Relaxed structures from a DFT study of a C dangling bond (backed by three C, a C on a Si site of the top layer) near the interface of SiO2 on the polar faces of 4H-SiC (model 4)

They can include metastable forms and reference structures, such as a clean host or a free molecule. Learned potentials proposed many of the starting structures, and made any amorphous part.

A reaction's end (C92ClH9O63Si118), relaxed in r2SCAN:
283
Lattice="11.0972 0 0 -0.4268 11.089 0 -0.2095 -0.4619 25.8273" pbc="T T T"
C 8.884 4.115 0.643
C 10.201 9.222 0.563
C 1.642 0.392 0.702
C 9.733 1.12 0.713
C 6.71 1.915 0.679
C 0.76 3.327 0.706
C 7.174 9.962 0.679
C 4.177 10.664 0.733
C 3.766 2.572 0.82
C 5.919 4.713 0.803
C 2.944 5.53 0.777
C -0.049 6.276 0.755
C 8.043 7.03 0.784
C 5.07 7.732 0.818
C 2.183 8.555 0.752
Si 6.312 0.15 1.245
Si 0.346 1.605 1.335
Si 8.447 2.368 1.291
Si 2.476 3.813 1.349
Si 10.591 4.565 1.336
Si 1.675 6.783 1.296
Si 9.765 7.519 1.301
Si 0.801 9.745 1.297
Si 8.913 10.46 1.26
Si 3.345 0.839 1.365
Si 7.625 5.301 1.363
Si 4.642 6.003 1.355
Si 6.768 8.236 1.373
Si 5.442 3.053 1.505
Si 3.84 8.968 1.502
C 6.343 0.124 3.186
C 0.357 1.593 3.225
C 8.464 2.344 3.205
C 2.484 3.807 3.248
C 10.597 4.552 3.229
C 1.656 6.785 3.211
C 9.759 7.519 3.21
C 0.791 9.72 3.203
C 8.905 10.459 3.18
C 3.349 0.842 3.255
C 5.471 3.055 3.339
C 7.619 5.289 3.254
C 4.651 6.013 3.257
C 6.77 8.252 3.258
C 3.804 8.981 3.337
Si 9.743 1.1 3.832
Si -0.06 6.286 3.837
Si 10.178 9.234 3.837
Si 7.195 9.982 3.838
Si 1.636 0.357 3.853
Si 6.773 1.828 3.874
Si 3.753 2.568 3.899
Si 0.776 3.319 3.859
Si 8.897 4.057 3.863
Si 5.919 4.793 3.9
Si 2.926 5.536 3.853
Si 8.056 7.02 3.862
Si 5.079 7.738 3.903
Si 2.07 8.493 3.87
Si 4.223 10.721 3.882
C 1.635 0.357 5.743
C 9.741 1.097 5.732
C 0.776 3.313 5.744
C 2.92 5.535 5.741
C -0.068 6.276 5.731
C 10.173 9.236 5.731
C 7.19 9.978 5.737
C 6.77 1.831 5.764
C 3.766 2.57 5.773
C 8.895 4.049 5.753
C 5.916 4.791 5.774
C 8.046 7.013 5.751
C 5.065 7.746 5.775
C 2.062 8.494 5.752
C 4.213 10.717 5.764
Si 8.044 0.603 6.391
Si 5.061 1.344 6.401
Si 2.055 2.086 6.381
Si 10.171 2.817 6.385
Si 7.195 3.556 6.399
Si 4.2 4.3 6.378
Si 1.209 5.039 6.363
Si 9.323 5.776 6.373
Si 6.338 6.515 6.396
Si 3.347 7.257 6.378
Si 0.352 8.001 6.371
Si 8.465 8.743 6.37
Si 5.489 9.479 6.392
Si 2.497 10.221 6.377
Si 10.595 10.959 6.369
C 1.207 5.035 8.25
C 11.02 -0.125 8.263
C 8.037 0.602 8.29
C 5.059 1.338 8.296
C 2.057 2.093 8.268
C 10.169 2.813 8.291
C 7.193 3.555 8.298
C 4.202 4.293 8.259
C 9.314 5.772 8.267
C 6.322 6.512 8.28
C 3.343 7.252 8.265
C 0.347 7.999 8.264
C 8.456 8.74 8.265
C 5.483 9.477 8.292
C 2.496 10.219 8.269
Si 1.638 0.369 8.875
Si 9.735 1.087 8.925
Si 6.764 1.833 8.932
Si 3.771 2.573 8.883
Si 0.778 3.324 8.904
Si 8.901 4.051 8.923
Si 5.901 4.783 8.9
Si 2.918 5.517 8.869
Si -0.072 6.261 8.872
Si 8.026 7.007 8.88
Si 5.044 7.751 8.904
Si 2.065 8.487 8.876
Si 10.162 9.241 8.878
Si 7.189 9.972 8.923
Si 4.2 10.7 8.923
C 1.64 0.377 10.744
C 2.919 5.499 10.739
C -0.069 6.257 10.746
C 8.015 7.004 10.749
C 9.723 1.081 10.834
C 6.761 1.836 10.834
C 3.771 2.565 10.757
C 0.774 3.327 10.806
C 8.904 4.055 10.829
C 5.89 4.776 10.786
C 5.035 7.751 10.797
C 2.061 8.479 10.75
C 10.161 9.243 10.755
C 7.185 9.975 10.825
C 4.196 10.693 10.83
Si 1.648 6.735 11.344
Si 9.741 7.5 11.314
Si 0.788 9.735 11.334
Si 3.346 0.863 11.405
Si 0.343 1.589 11.392
Si 5.451 3.051 11.431
Si 2.505 3.776 11.406
Si 7.593 5.277 11.406
Si 4.604 6.016 11.389
Si 6.75 8.247 11.413
Si 6.332 0.113 11.479
Si 8.464 2.34 11.488
Si 10.607 4.572 11.48
Si 3.737 8.962 11.459
Si 8.89 10.431 11.5
C 9.731 7.493 13.13
C 0.32 1.582 13.249
C 1.682 6.676 13.187
C 0.825 9.774 13.171
C 3.377 1.008 13.322
C 2.615 3.646 13.328
C 7.553 5.266 13.289
C 4.578 6.021 13.262
C 6.749 8.246 13.298
C 6.326 0.12 13.389
C 8.444 2.359 13.419
C 5.286 3.005 13.353
C 3.709 8.961 13.418
C 10.639 4.593 13.486
C 8.893 10.394 13.519
Si 1.637 0.383 13.832
C 3.755 2.543 13.753
Si 8.067 7.019 13.793
Si 0.822 3.248 13.93
Si 5.799 4.78 13.894
Si 2.917 5.458 13.899
Si -0.014 6.468 13.925
Si 5.062 7.709 13.91
Si 1.883 8.41 13.915
Si 10.328 9.087 13.927
Si 9.741 1.08 13.984
Si 6.713 1.861 14.03
Si 8.854 4.125 14.036
Si 4.167 10.724 13.964
Si 7.113 9.93 14.066
C 0.363 8.003 15.141
O 8.35 7.043 15.402
O 1.433 0.348 15.474
O 5.681 4.944 15.518
O 2.784 5.478 15.536
O 5.331 7.538 15.527
O 9.995 1.123 15.625
Cl 3.767 2.478 15.567
O 0.766 2.937 15.576
O 4.199 10.541 15.594
O 6.939 1.983 15.654
O 8.665 4.436 15.664
O 6.753 9.884 15.699
Si 0.412 1.418 16.148
H 0.362 8.053 16.224
Si 8.439 5.846 16.496
Si 5.616 6.254 16.494
Si 5.415 10.2 16.614
H 0.271 3.912 16.804
Si 2.921 5.585 17.154
Si 6.712 1.876 17.254
O 7.025 6.081 17.302
O 9.699 6.029 17.434
O 6.118 0.414 17.52
O 4.339 6.319 17.482
O 1.539 6.266 17.62
O 0.573 1.375 17.731
O 5.63 2.982 17.702
O 0.107 4.169 17.737
O 4.894 9.192 17.795
O 3.2 4.197 17.968
O 8.03 1.93 18.214
H 0.78 3.695 18.239
Si 0.005 6.152 18.247
O -0.218 7.781 18.578
Si 4.488 3.515 18.712
Si 0.242 0.851 19.231
O 10.501 10.37 19.189
Si 4.609 9.663 19.337
O 3.959 -0.219 19.439
O 3.761 2.326 19.482
Si 0.03 8.938 19.642
O 0.005 5.447 19.736
O 10.145 1.806 19.784
Si 8.517 1.964 19.775
O 5.357 4.398 19.772
O 1.617 9.11 19.889
O 6.001 10.084 19.986
O 1.601 0.987 20.096
Si 3.219 1.001 20.181
O 7.904 3.375 20.346
O 4.07 8.457 20.284
O 2.295 6.566 20.353
Si 2.569 8.117 20.735
O 8.034 0.77 20.777
Si 6.446 3.895 20.878
Si 1.101 5.59 20.875
O 8.263 9.251 20.945
O -0.498 8.466 21.107
Si 7.107 10.355 21.093
O 1.833 4.249 21.442
O 5.812 2.586 21.584
O 8.591 6.73 21.732
O 3.641 1.102 21.755
Si 9.176 8.238 21.799
O 6.574 5.109 21.932
O 0.455 6.251 22.197
O 2.209 8.284 22.328
Si 4.575 2.173 22.517
O 6.57 10.077 22.602
Si 7.515 6.104 22.771
Si 2.478 4.42 22.937
O 3.804 3.527 22.962
Si 1.472 7.092 23.169
O 2.683 5.986 23.4
O 6.652 7.378 23.384
O 9.198 8.539 23.41
Si 6.268 8.949 23.73
O 5.207 1.542 23.881
O 8.268 5.187 23.919
O 7.658 2.557 24.043
O 4.662 9.043 23.951
O 2.963 -0.356 24.138
O 1.029 1.453 24.102
O 10.131 3.249 24.09
O 1.486 3.954 24.102
O -0.056 10.097 24.079
O 0.364 7.521 24.279
Si 10.364 8.703 24.532
Si 8.665 3.73 24.58
Si 1.47 0.014 24.672
Si 0.488 2.859 24.686
Si 6.275 2.279 24.852
Si 3.478 9.627 24.865
O 7.06 9.47 25.052
O 5.741 3.838 25.212
O 2.489 8.308 25.194
H 9.527 0.664 25.44
H 2.774 5.079 25.515
H -0.267 5.796 25.488
H 7.794 6.569 25.522
H 3.62 2.124 25.554
H 4.802 7.274 25.553

A reaction's end (C92ClH9O63Si118), relaxed in r2SCAN:
283
Lattice="11.0972 0 0 -0.4268 11.089 0 -0.2095 -0.4619 25.8273" pbc="T T T"
C 8.882 4.111 0.644
C 10.196 9.22 0.562
C 1.64 0.39 0.701
C 9.731 1.118 0.714
C 6.707 1.912 0.678
C 0.759 3.326 0.703
C 7.173 9.959 0.682
C 4.175 10.661 0.732
C 3.764 2.569 0.821
C 5.916 4.711 0.803
C 2.942 5.527 0.776
C -0.051 6.273 0.755
C 8.041 7.027 0.786
C 5.069 7.729 0.819
C 2.183 8.551 0.751
Si 6.31 0.147 1.246
Si 0.344 1.604 1.335
Si 8.445 2.365 1.293
Si 2.474 3.811 1.35
Si 10.589 4.563 1.337
Si 1.673 6.78 1.297
Si 9.763 7.517 1.303
Si 0.799 9.742 1.296
Si 8.912 10.458 1.263
Si 3.343 0.836 1.366
Si 7.624 5.298 1.365
Si 4.64 6.001 1.357
Si 6.767 8.232 1.378
Si 5.44 3.05 1.507
Si 3.839 8.965 1.503
C 6.343 0.121 3.187
C 0.356 1.591 3.225
C 8.463 2.342 3.206
C 2.484 3.804 3.248
C 10.596 4.55 3.23
C 1.655 6.782 3.211
C 9.758 7.517 3.211
C 0.791 9.717 3.202
C 8.905 10.457 3.182
C 3.348 0.839 3.255
C 5.47 3.052 3.34
C 7.618 5.287 3.255
C 4.65 6.01 3.258
C 6.77 8.25 3.26
C 3.803 8.978 3.337
Si 9.743 1.098 3.834
Si -0.06 6.283 3.839
Si 10.178 9.231 3.84
Si 7.195 9.979 3.84
Si 1.635 0.354 3.854
Si 6.773 1.825 3.876
Si 3.752 2.565 3.901
Si 0.776 3.316 3.861
Si 8.896 4.054 3.865
Si 5.919 4.79 3.902
Si 2.925 5.534 3.855
Si 8.055 7.017 3.865
Si 5.079 7.735 3.905
Si 2.069 8.49 3.871
Si 4.222 10.719 3.883
C 1.635 0.355 5.743
C 9.742 1.095 5.734
C 0.776 3.311 5.745
C 2.92 5.532 5.742
C -0.068 6.274 5.732
C 10.174 9.233 5.732
C 7.19 9.976 5.739
C 6.77 1.828 5.765
C 3.766 2.568 5.774
C 8.896 4.047 5.754
C 5.917 4.789 5.776
C 8.046 7.01 5.753
C 5.065 7.744 5.777
C 2.062 8.492 5.753
C 4.214 10.715 5.765
Si 8.045 0.601 6.394
Si 5.061 1.342 6.402
Si 2.055 2.085 6.383
Si 10.171 2.815 6.388
Si 7.196 3.554 6.401
Si 4.201 4.298 6.38
Si 1.21 5.037 6.365
Si 9.324 5.774 6.376
Si 6.339 6.513 6.399
Si 3.348 7.255 6.38
Si 0.353 7.999 6.373
Si 8.466 8.741 6.373
Si 5.49 9.478 6.394
Si 2.498 10.219 6.378
Si 10.595 10.957 6.371
C 11.021 -0.127 8.265
C 8.039 0.6 8.292
C 5.061 1.337 8.297
C 2.058 2.091 8.269
C 10.17 2.811 8.293
C 7.194 3.553 8.3
C 4.203 4.291 8.261
C 1.209 5.034 8.251
C 9.315 5.77 8.269
C 6.324 6.511 8.282
C 3.345 7.251 8.266
C 0.348 7.997 8.266
C 8.457 8.738 8.268
C 5.485 9.475 8.293
C 2.497 10.218 8.269
Si 1.639 0.368 8.877
Si 9.737 1.086 8.929
Si 6.765 1.832 8.935
Si 3.772 2.571 8.884
Si 0.779 3.323 8.907
Si 8.903 4.05 8.928
Si 5.903 4.782 8.903
Si 2.92 5.516 8.871
Si -0.072 6.259 8.876
Si 8.028 7.005 8.884
Si 5.046 7.749 8.907
Si 2.066 8.486 8.877
Si 10.163 9.24 8.882
Si 7.191 9.97 8.927
Si 4.202 10.699 8.924
C 1.642 0.376 10.744
C 2.922 5.498 10.739
C -0.069 6.256 10.749
C 2.063 8.478 10.75
C 9.725 1.081 10.836
C 6.764 1.834 10.836
C 3.775 2.563 10.757
C 0.777 3.327 10.807
C 8.906 4.054 10.834
C 5.894 4.775 10.788
C 8.017 7.003 10.754
C 5.038 7.75 10.799
C 10.163 9.242 10.758
C 7.188 9.973 10.831
C 4.198 10.692 10.83
Si 1.649 6.734 11.344
Si 9.743 7.499 11.32
Si 0.79 9.734 11.335
Si 3.347 0.861 11.406
Si 0.345 1.589 11.395
Si 5.454 3.05 11.431
Si 2.508 3.774 11.406
Si 7.596 5.277 11.413
Si 4.607 6.015 11.389
Si 6.753 8.245 11.419
Si 6.334 0.112 11.482
Si 8.467 2.339 11.492
Si 10.61 4.57 11.49
Si 3.739 8.961 11.459
Si 8.894 10.433 11.506
C 9.734 7.492 13.138
C 0.324 1.584 13.248
C 1.683 6.675 13.185
C 0.828 9.773 13.17
C 3.38 1.006 13.322
C 2.623 3.645 13.323
C 7.556 5.267 13.297
C 4.582 6.022 13.261
C 6.753 8.244 13.308
C 6.328 0.118 13.393
C 8.446 2.36 13.423
C 5.291 3.004 13.352
C 3.711 8.96 13.416
C 10.643 4.59 13.497
C 8.899 10.398 13.53
C 3.762 2.542 13.75
Si 1.636 0.383 13.835
Si 8.072 7.018 13.806
Si 0.837 3.247 13.949
Si 5.8 4.78 13.896
Si 2.919 5.455 13.889
Si -0.011 6.463 13.931
Si 5.061 7.71 13.911
Si 1.885 8.409 13.913
Si 10.334 9.087 13.931
Si 9.75 1.089 13.992
Si 6.716 1.86 14.028
Si 8.857 4.124 14.049
Si 4.168 10.722 13.965
Si 7.119 9.931 14.07
C 0.37 8.001 15.143
O 8.364 7.039 15.419
O 1.425 0.334 15.472
O 5.664 4.944 15.52
O 2.783 5.482 15.523
O 5.315 7.541 15.533
O 10.008 1.16 15.631
Cl 3.79 2.468 15.564
O 0.847 2.929 15.572
O 4.199 10.528 15.595
O 6.939 1.978 15.655
O 8.64 4.433 15.674
O 6.757 9.88 15.705
Si 0.436 1.449 16.142
H 0.373 8.059 16.225
Si 8.42 5.836 16.509
Si 5.588 6.253 16.497
Si 5.415 10.19 16.614
Si 2.894 5.556 17.138
Si 6.703 1.867 17.249
O 6.999 6.084 17.305
O 6.112 0.406 17.52
O 9.653 5.994 17.499
O 4.301 6.313 17.48
O 1.47 6.159 17.599
O 0.606 1.338 17.727
O 5.624 2.97 17.71
H 0.905 3.629 17.77
O 0.02 4.009 17.823
O 4.901 9.187 17.805
O 3.19 4.172 17.95
O 8.02 1.919 18.215
Si -0.035 6.2 18.265
O -0.205 7.834 18.527
H 10.71 3.579 18.586
Si 4.477 3.506 18.71
Si 0.244 0.861 19.226
O 10.46 10.394 19.224
Si 4.597 9.675 19.337
O 3.938 -0.214 19.418
O 3.748 2.33 19.497
Si 0.011 8.962 19.638
O 10.149 1.867 19.736
Si 8.505 1.953 19.772
O 5.345 4.393 19.77
O -0.062 5.521 19.763
O 1.593 9.142 19.903
O 5.972 10.12 20.009
O 1.586 0.992 20.115
Si 3.207 0.999 20.182
O 7.893 3.364 20.345
O 2.255 6.595 20.334
O 4.05 8.471 20.284
Si 2.548 8.138 20.737
O 8.084 0.745 20.776
Si 6.432 3.887 20.877
Si 1.071 5.619 20.877
O 8.229 9.209 20.933
O 10.574 8.434 21.076
Si 7.105 10.344 21.098
O 1.807 4.271 21.423
O 5.807 2.569 21.576
O 8.583 6.703 21.734
O 3.64 1.081 21.754
Si 9.16 8.212 21.792
O 6.561 5.094 21.936
O 0.445 6.264 22.216
O 2.199 8.291 22.332
Si 4.565 2.165 22.511
O 6.583 10.078 22.613
Si 7.503 6.09 22.776
O 3.785 3.523 22.927
Si 2.463 4.423 22.919
Si 1.473 7.098 23.183
O 2.683 5.985 23.389
O 6.647 7.373 23.38
O 9.2 8.53 23.398
Si 6.269 8.945 23.734
O 5.194 1.547 23.88
O 8.258 5.177 23.923
O 4.663 9.046 23.947
O 7.652 2.551 24.042
O 2.957 -0.364 24.137
O 1.032 1.452 24.1
O 10.126 3.241 24.088
O 1.476 3.954 24.086
O -0.066 10.099 24.078
O 0.364 7.527 24.291
Si 10.357 8.704 24.531
Si 8.661 3.721 24.584
Si 1.465 0.011 24.672
Si 0.486 2.857 24.683
Si 6.268 2.277 24.853
Si 3.477 9.624 24.865
O 7.063 9.456 25.056
O 5.735 3.836 25.211
O 2.494 8.298 25.191
H 9.524 0.66 25.441
H 2.774 5.074 25.514
H -0.269 5.792 25.488
H 7.792 6.568 25.523
H 3.618 2.12 25.554
H 4.804 7.27 25.554

A reaction's end (C92ClH9O63Si118), relaxed in r2SCAN:
283
Lattice="11.0972 0 0 -0.4268 11.089 0 -0.2095 -0.4619 25.8273" pbc="T T T"
C 8.886 4.108 0.646
C 10.202 9.215 0.565
C 1.644 0.385 0.705
C 9.735 1.114 0.716
C 6.712 1.908 0.682
C 0.762 3.32 0.709
C 7.176 9.955 0.681
C 4.179 10.657 0.736
C 3.767 2.565 0.823
C 5.921 4.706 0.806
C 2.946 5.523 0.78
C -0.048 6.269 0.758
C 8.044 7.023 0.787
C 5.071 7.725 0.821
C 2.185 8.548 0.756
Si 6.314 0.143 1.248
Si 0.348 1.599 1.337
Si 8.449 2.362 1.294
Si 10.593 4.558 1.339
Si 1.677 6.776 1.299
Si 9.766 7.513 1.304
Si 0.802 9.738 1.3
Si 8.915 10.453 1.262
Si 3.347 0.832 1.368
Si 2.477 3.806 1.352
Si 7.627 5.294 1.366
Si 4.644 5.996 1.358
Si 6.769 8.229 1.376
Si 5.444 3.046 1.508
Si 3.842 8.961 1.505
C 6.345 0.117 3.189
C 0.358 1.586 3.228
C 8.466 2.337 3.208
C 10.599 4.545 3.232
C 1.657 6.778 3.214
C 9.76 7.512 3.213
C 0.793 9.713 3.206
C 8.907 10.452 3.183
C 3.35 0.835 3.258
C 5.473 3.048 3.342
C 2.486 3.8 3.251
C 7.621 5.282 3.257
C 4.652 6.005 3.26
C 6.772 8.245 3.261
C 3.806 8.974 3.34
Si 9.745 1.093 3.835
Si -0.058 6.279 3.84
Si 10.18 9.227 3.84
Si 7.197 9.975 3.841
Si 1.637 0.35 3.856
Si 6.775 1.821 3.877
Si 3.755 2.561 3.902
Si 0.778 3.312 3.862
Si 8.899 4.05 3.866
Si 5.921 4.786 3.903
Si 2.927 5.529 3.856
Si 8.057 7.013 3.865
Si 5.081 7.731 3.906
Si 2.071 8.486 3.873
Si 4.224 10.714 3.885
C 1.637 0.35 5.746
C 9.743 1.09 5.735
C 0.778 3.306 5.747
C 2.922 5.528 5.744
C -0.066 6.269 5.734
C 10.175 9.229 5.734
C 7.191 9.972 5.74
C 6.771 1.824 5.767
C 3.767 2.563 5.776
C 8.897 4.042 5.755
C 5.918 4.785 5.777
C 8.047 7.005 5.754
C 5.066 7.74 5.778
C 2.064 8.487 5.755
C 4.215 10.71 5.767
Si 8.046 0.596 6.394
Si 5.062 1.337 6.404
Si 2.057 2.08 6.384
Si 10.172 2.81 6.388
Si 7.196 3.549 6.402
Si 4.202 4.293 6.381
Si 1.211 5.032 6.366
Si 9.325 5.769 6.376
Si 6.339 6.508 6.399
Si 3.349 7.25 6.381
Si 0.354 7.994 6.374
Si 8.467 8.736 6.373
Si 5.491 9.473 6.395
Si 2.499 10.214 6.38
Si 10.597 10.952 6.372
C 11.022 -0.132 8.266
C 8.038 0.596 8.293
C 5.061 1.331 8.299
C 2.059 2.086 8.271
C 10.171 2.806 8.294
C 7.194 3.548 8.301
C 4.203 4.286 8.262
C 1.209 5.028 8.253
C 9.316 5.765 8.27
C 6.323 6.506 8.283
C 3.344 7.245 8.268
C 0.349 7.992 8.267
C 8.457 8.733 8.268
C 5.485 9.47 8.295
C 2.497 10.212 8.272
Si 1.639 0.362 8.878
Si 9.737 1.08 8.928
Si 6.765 1.827 8.935
Si 3.772 2.566 8.886
Si 0.779 3.317 8.907
Si 8.903 4.044 8.926
Si 5.902 4.777 8.903
Si 2.92 5.51 8.873
Si -0.071 6.254 8.875
Si 8.027 7 8.883
Si 5.045 7.744 8.907
Si 2.066 8.48 8.879
Si 10.163 9.234 8.881
Si 7.191 9.965 8.926
Si 4.201 10.693 8.926
C 1.641 0.37 10.747
C 2.921 5.492 10.743
C -0.068 6.25 10.749
C 9.724 1.074 10.836
C 6.762 1.829 10.837
C 3.773 2.558 10.761
C 0.776 3.32 10.809
C 8.905 4.048 10.832
C 5.892 4.769 10.789
C 8.016 6.997 10.752
C 5.036 7.744 10.8
C 2.062 8.472 10.753
C 10.163 9.236 10.758
C 7.186 9.968 10.828
C 4.197 10.686 10.833
Si 1.649 6.728 11.347
Si 9.742 7.493 11.317
Si 0.789 9.728 11.337
Si 3.347 0.856 11.408
Si 0.344 1.582 11.395
Si 5.452 3.044 11.434
Si 2.506 3.77 11.409
Si 7.595 5.27 11.409
Si 4.605 6.009 11.392
Si 6.751 8.24 11.416
Si 6.333 0.106 11.482
Si 8.466 2.333 11.491
Si 10.609 4.565 11.483
Si 3.739 8.955 11.462
Si 8.891 10.424 11.503
C 9.732 7.486 13.133
C 1.683 6.669 13.19
C 0.826 9.767 13.174
C 3.379 1.001 13.325
C 0.321 1.575 13.252
C 2.616 3.639 13.332
C 7.554 5.259 13.292
C 4.58 6.014 13.265
C 6.75 8.239 13.301
C 6.327 0.113 13.392
C 8.445 2.352 13.423
C 5.287 2.998 13.357
C 3.711 8.954 13.421
C 10.64 4.586 13.489
C 8.894 10.387 13.522
Si 1.638 0.376 13.835
C 3.757 2.536 13.756
Si 8.068 7.013 13.797
Si 0.823 3.241 13.933
Si 5.8 4.773 13.897
Si 2.919 5.451 13.902
Si -0.013 6.461 13.928
Si 5.063 7.702 13.913
Si 1.884 8.403 13.918
Si 10.329 9.08 13.93
Si 9.742 1.073 13.987
Si 6.714 1.854 14.033
Si 8.855 4.118 14.04
Si 4.168 10.717 13.967
Si 7.115 9.923 14.069
C 0.364 7.997 15.145
O 8.351 7.036 15.405
O 1.434 0.341 15.477
O 5.682 4.937 15.521
O 2.787 5.473 15.539
O 5.332 7.531 15.53
O 9.996 1.115 15.629
Cl 3.768 2.471 15.57
O 0.766 2.93 15.579
O 4.201 10.535 15.597
O 6.94 1.976 15.657
O 8.667 4.429 15.667
O 6.754 9.877 15.702
Si 0.413 1.41 16.151
H 0.363 8.047 16.227
Si 8.441 5.839 16.5
Si 5.618 6.247 16.498
Si 5.416 10.193 16.617
H 0.265 3.905 16.806
Si 2.923 5.579 17.157
Si 6.714 1.869 17.257
O 7.027 6.074 17.306
O 9.7 6.022 17.438
O 6.12 0.406 17.523
O 4.341 6.313 17.485
O 1.541 6.26 17.623
O 0.573 1.368 17.734
O 5.631 2.974 17.706
O 0.108 4.163 17.74
O 4.894 9.185 17.797
O 3.202 4.191 17.971
O 8.032 1.923 18.217
H 0.786 3.693 18.24
Si 0.007 6.144 18.25
O -0.216 7.774 18.581
Si 4.49 3.508 18.715
Si 0.243 0.843 19.235
O 10.502 10.363 19.192
Si 4.611 9.656 19.34
O 3.963 -0.225 19.443
O 3.762 2.32 19.484
Si 0.031 8.931 19.645
O 0.006 5.44 19.74
O 10.146 1.798 19.788
Si 8.518 1.957 19.778
O 5.358 4.391 19.775
O 1.619 9.104 19.89
O 6.005 10.072 19.988
O 1.603 0.979 20.099
Si 3.221 0.995 20.184
O 7.906 3.369 20.348
O 4.071 8.45 20.287
O 2.296 6.56 20.355
Si 2.57 8.111 20.737
O 8.033 0.763 20.779
Si 6.448 3.889 20.881
Si 1.103 5.583 20.878
O 8.267 9.245 20.947
O -0.495 8.457 21.109
Si 7.109 10.348 21.095
O 1.836 4.243 21.444
O 5.814 2.579 21.586
O 8.592 6.723 21.734
O 3.642 1.095 21.758
Si 9.179 8.23 21.802
O 6.576 5.102 21.935
O 0.456 6.244 22.2
O 2.209 8.277 22.33
Si 4.576 2.167 22.52
O 6.571 10.069 22.604
Si 7.517 6.097 22.774
Si 2.48 4.414 22.94
O 3.806 3.521 22.965
Si 1.474 7.085 23.172
O 2.686 5.979 23.402
O 6.654 7.371 23.387
O 9.2 8.532 23.413
Si 6.27 8.942 23.733
O 5.208 1.535 23.883
O 8.27 5.18 23.922
O 7.66 2.55 24.045
O 4.664 9.036 23.953
O 2.965 -0.363 24.141
O 1.031 1.446 24.104
O 10.133 3.241 24.092
O 1.486 3.947 24.103
O -0.054 10.09 24.082
O 0.366 7.515 24.282
Si 10.366 8.696 24.534
Si 8.667 3.723 24.583
Si 1.472 0.007 24.675
Si 0.49 2.852 24.688
Si 6.277 2.272 24.855
Si 3.48 9.62 24.868
O 7.061 9.463 25.054
O 5.743 3.831 25.215
O 2.491 8.301 25.197
H 9.529 0.657 25.443
H 2.776 5.073 25.518
H -0.265 5.788 25.491
H 7.796 6.562 25.525
H 3.622 2.116 25.556
H 4.804 7.267 25.556
